According to r2SCAN+rVV10, Pm-3m ZrRu(100) on F-43m ZnTe(110) (remark: this method failed a lab check: work of separation) has an interfacial work of separation of 2.14 J/m².
At the r2SCAN+rVV10 level, ScSi (111) on a ZrSiO$_4$ (110) substrate (remark: this method failed a lab check: work of separation) shows an interfacial work of separation of 1.05 J/m².
At the r2SCAN+rVV10 level, Mo$_2$B (211) on a Nb$_6$C$_5$ (11$\bar{1}$) substrate shows an interfacial work of separation of 4.35 J/m², a shortest distance across the interface of 1.58 Å and a work function difference (Mo$_2$B minus Nb$_6$C$_5$) of 0.36 eV.
At the r2SCAN+rVV10 level, Bi$_2$SiO$_5$ (110) on a GdScO$_3$ (100) substrate shows an interfacial work of separation of 1.47 J/m², a shortest distance across the interface of 2.08 Å and an interface dipole barrier of -0.72 eV.
At the r2SCAN+rVV10 level, Sn (100) on a CaO (001) substrate (remark: this method failed a lab check: a work of adhesion's change between two substrates) shows an interfacial work of separation of 0.64 J/m², a min(W$_{sep}$, 2γ_metal) of 0.64 J/m² and a wetting angle of 85 deg.
At the r2SCAN+rVV10 level, SrNbO$_3$ (100) on a Nb (110) substrate shows an interfacial work of separation of 2.53 J/m², a shortest distance across the interface of 2.07 Å and a work function difference (SrNbO$_3$ minus Nb) of -1.89 eV.
At the r2SCAN+rVV10 level, Ge$_2$Sb$_2$Te$_5$ (0001) on a hexagonal ZnS (0001)A [4H polytype] substrate shows an interfacial work of separation of 0.45 J/m², a shortest distance across the interface of 2.55 Å and an interface dipole barrier of 0.05 eV.
At the r2SCAN+rVV10 level, Ir (111) on a C49-type TiSi$_2$ (111) substrate (remark: this method failed its lab check) shows an interfacial work of separation of 4.34 J/m², a min(W$_{sep}$, 2γ_metal) of 4.34 J/m² and a wetting angle of 60 deg.
According to r2SCAN+rVV10, VP (10$\bar{1}$0) on a Cu$_2$O (110) substrate (remark: this method failed a lab check: work of separation) has an interfacial work of separation of 1.60 J/m².
At the r2SCAN+rVV10 level, P63mc BeO(0001)A on Pnma YFeO3(110) shows an interfacial work of separation of 2.53 J/m², a shortest distance across the interface of 1.57 Å and an interface dipole barrier of -0.32 eV.
According to r2SCAN+rVV10, TiSi$_2$ (010) (Fddd) on a BiSe$_2$ (100) substrate (remark: this method failed a lab check: work of separation) has an interfacial work of separation of 1.60 J/m².
At the r2SCAN+rVV10 level, AlGaN$_2$ (100) [wurtzite (11-20)] on a Gd$_3$NbO$_7$ (010) substrate shows an interfacial work of separation of 1.48 J/m², a shortest distance across the interface of 1.73 Å and an interface dipole barrier of -0.34 eV.
At the r2SCAN+rVV10 level, Rh$_2$P (100) on a Hf (0001) substrate shows an interfacial work of separation of 5.94 J/m², a shortest distance across the interface of 2.56 Å and a work function difference (Rh$_2$P minus Hf) of 0.26 eV.
According to r2SCAN+rVV10, CoPt (101) on a TiSb$_2$ (112) substrate has an interfacial work of separation of 2.83 J/m², a shortest distance across the interface of 2.55 Å and a work function difference (CoPt minus TiSb$_2$) of 0.46 eV.
At the r2SCAN+rVV10 level, AgMg (110) on a Mo$_2$C (111) substrate shows an interfacial work of separation of 2.34 J/m², a min(W$_{sep}$, 2γ_metal) of 2.18 J/m², a wetting angle of 0 deg and an interlayer distance at the interface of 1.83 Å.
At the r2SCAN+rVV10 level, Pd$_2$Ge (11$\bar{2}$1) on a Ta$_2$C (01$\bar{1}$1) substrate shows an interfacial work of separation of 3.33 J/m², a shortest distance across the interface of 2.16 Å and a work function difference (Pd$_2$Ge minus Ta$_2$C) of 0.35 eV.